According to HSE06 on r2SCAN geometries, an O atom (bonded to 2 Ga and 2 Zn; 3.62 Å from the defect) at interstitial H (charge +1; as a hydroxyl; nearest metals Zn at 2.4 Å, In at 2.7 Å, Zn at 2.9 Å, Ga at 3.0 Å and Zn at 3.0 Å) in melt-quenched amorphous InGaZnO$_{4}$ (quench rate 3 K/ps) (remark: such values missed their lab check; a learned potential made the glass; includes a lasting rearrangement of the glass) has a ¹⁷O quadrupole coupling C_Q (eQV_zz/h) of 4.86 MHz.
According to r2SCAN meta-GGA, an O atom (bonded to 4 In; 3.26 Å from the defect) at an O vacancy (charge 0; the missing O was bonded to 4 In; nearest metals In at 1.9 Å, In at 2.1 Å, In at 2.3 Å, In at 2.3 Å and In at 3.4 Å) in amorphous In-Ga-Zn oxide (In:Ga:Zn = 10:1:1) (remark: such values missed their lab check; a learned potential made the glass) has a ¹⁷O quadrupole coupling C_Q (eQV_zz/h) of 1.51 MHz and an asymmetry parameter η of the electric field gradient tensor of 0.36.
At the HSE06 on r2SCAN geometries level, an O atom (bonded to 3 In and 1 Zn; 2.92 Å from the defect) at interstitial H (charge -1; as H on metal; nearest metals Ga at 1.8 Å, In at 1.9 Å, Ga at 2.8 Å, In at 3.1 Å and In at 3.3 Å) in amorphous In-Ga-Zn oxide (In:Ga:Zn = 2:2:1) (remark: such values missed their lab check; a learned potential made the glass; usually not the lowest form at this charge; the sign means little, as η is near 1) shows a ¹⁷O quadrupole coupling C_Q (eQV_zz/h) of -2.83 MHz.
At the HSE06 on r2SCAN geometries level, an O atom (bonded to 2 In and 1 Ga at 1.92 to 2.07 Å) in amorphous indium gallium zinc oxide with an atomic ratio of In:Ga:Zn = 4:1:1 (melt-quench model no. 4, without defects) (remark: such values missed their lab check; a learned potential made the glass) shows a ¹⁷O quadrupole coupling C_Q (eQV_zz/h) of 4.70 MHz.
At the r2SCAN meta-GGA level, an O atom (bonded to 2 Ga and 1 Zn; 3.19 Å from the defect) at interstitial H (charge -1; as a hydroxyl; nearest metals Zn at 2.4 Å, In at 2.7 Å, Ga at 2.7 Å, Zn at 2.7 Å and In at 2.8 Å) in amorphous indium gallium zinc oxide with an atomic ratio of In:Ga:Zn = 1:3:2 (remark: such values missed their lab check; a learned potential made the glass; metals trap two of the electrons, and in HSE06 such forms are almost never as stable as charge +1; includes a lasting rearrangement of the glass; the sign means little, as η is near 1) shows a ¹⁷O quadrupole coupling C_Q (eQV_zz/h) of -3.85 MHz and an asymmetry parameter η of the electric field gradient tensor of 0.93.
According to r2SCAN meta-GGA, an O atom (bonded to 2 In and 2 Ga at 1.92 to 2.18 Å) in amorphous indium gallium zinc oxide with an atomic ratio of In:Ga:Zn = 4:2:3 (melt-quench model no. 1, without defects) (remark: such values missed their lab check; a learned potential made the glass) has a ¹⁷O quadrupole coupling C_Q (eQV_zz/h) of 2.84 MHz and an asymmetry parameter η of the electric field gradient tensor of 0.88.